Fe4Ti2O9 (space group P1); r2SCAN+U; shear modulus: 72 GPa; Young's modulus: 191 GPa
CaFeSi2O6 hedenbergite; HSE06; highest vibration at Γ, without the longitudinal shift, in HSE06: 1058 cm⁻¹; strength of the strongest infrared line in HSE06: 1084 km/mol per formula unit; strength per volume of all the infrared lines in HSE06: 63.03 km/mol per Å³; share of the strongest infrared line in the strength of all, in HSE06: 15 %
Cd2TeS (space group P-4m2); r2SCAN+rVV10; net magnetic moment: 0.00 μB per atom
BiTiNbO6 (space group P1); G0W0@r2SCAN, with spin-orbit coupling where it matters, at 300 K; density-of-states mass of the electrons by G0W0: 1.28 mₑ
CaFe4Sb12 (space group Im-3), (110) surface; r²SCAN; surface energy: 0.76 J/m²
ordered Cd0.2Zn0.8Se (space group I-4m2), temperature: 300, mass of: Cd, mass: 300.0; Boltzmann equation in r2SCAN, with Cd's mass set to 300; mean lattice thermal conductivity at 300 K by the Boltzmann equation in r2SCAN, with one element's mass changed: 5.47 W/(m K); lattice thermal conductivity in its best direction at 300 K by the Boltzmann equation in r2SCAN, with one element's mass changed: 6.59 W/(m K); lattice thermal conductivity in its worst direction at 300 K by the Boltzmann equation in r2SCAN, with one element's mass changed: 3.22 W/(m K); ratio of the best direction's lattice thermal conductivity to the worst's at 300 K by the Boltzmann equation in r2SCAN, with one element's mass changed: 2.05; mean lattice thermal conductivity with one isotope of each element at 300 K by the Boltzmann equation in r2SCAN, with one element's mass changed: 5.68 W/(m K); mean width of the phonons, as a share of their frequency, at 300 K by the Boltzmann equation in r2SCAN, with one element's mass changed: 1.36 %
Cs2LiTaTe4 (space group Fddd); r2SCAN+rVV10; formation energy: -0.98 eV per atom
Ba3TaO6 (space group C2/m); r²SCAN; spin polarisation of the current, negative for the minority spin: -100 %; lowest plasma frequency of any direction: 0.65 eV; highest plasma frequency of any direction: 0.97 eV; resistivity times mean free path: 84.4 10⁻¹⁶ Ω m²; resistivity times mean free path, along the best axis: 59.3 10⁻¹⁶ Ω m²; resistivity times mean free path, along the worst axis: 110.5 10⁻¹⁶ Ω m²
La2Al2Ge3 (space group C2/m); r2SCAN+rVV10; density: 5.52 g/cm³; energy above competing phases: 21 meV/atom; cohesive energy: 4.71 eV/atom; states at Fermi level: 0.49 per eV per atom
CdBe4Te5 (space group I-4m2); r2SCAN+rVV10; volume: 24.6 Å³ per atom
YIr2Ga2 (space group P4/nmm), (101)-oriented surface; r²SCAN; surface energy: 1.60 J/m²
NdBiAl2O6 (space group R3), (11-20) surface; r2SCAN+rVV10; surface energy: 1.79 J/m²
Cu2BeGeSe4 (space group I-4), (123)-oriented surface; r²SCAN (remark: may be polar); surface energy: 0.53 J/m²
Cd2SbTe (space group P-6m2); r2SCAN+rVV10; shear modulus: 13 GPa; Young's modulus: 36 GPa
Fe2MnAl (space group I4/mmm); r²SCAN; ratio of the second-greatest to the greatest of the three principal plasma energies: 1; share of sunlight that a flat surface absorbs: 41 %; transmittance of daylight through a film 10 nm thick: 21 %; plasmonic quality −ε1/ε2 at 633 nm: 0.11; reflectance at 633 nm: 61 %; contrast of the reflectance between polarisations at 633 nm: 2 points
MgBeSi2P4 (space group I-4); r2SCAN+rVV10; volume: 18.7 Å³ per atom